First-principles data

trisilylamine adsorbed on bare Ta(110), coverage 0.81 per nm², reacted: split into Si3NH3 (on Ta) and 6 × H (on Ta), 6 Si-H bonds opened / vdW-DF2 / d_min(Si_ads-Ta_surf): 2.58 angstrom
adsorbed atomic I on Si-terminated tetragonal-phase MoSi₂(112) precovered with 16.9 × 10¹⁴ Si atoms/cm², 1.24 nm² cell / rev-vdW-DF2 (remark: the surface itself rearranges; the layer rearranges into a lower form than its reference; the layer has a lower arrangement that the search missed) / d_min(I–Si), adsorbate I to surface Si: 2.53 angstrom
alpha-quartz SiO₂ [#154], P_Si, net spin 1 μB at charge 0 and 0 μB at charge -1, in a metastable form at charge 0 / DD-r²SCAN (remark: one charge is never the lowest (negative U)) / charge-state transition level (0/1-) referenced to the VBM: 7.31 eV / charge-state transition level (0/1-) under the CBM: 3.27 eV
hexagonal TaSi₂ [#180], Si_Ta–V_Ta defect complex / DFT-PBEsol (remark: the same calculation in r2SCAN missed its lab check on diffusion in compounds) / E_f,eff (300 °C, stoichiometric composition): 5.00 eV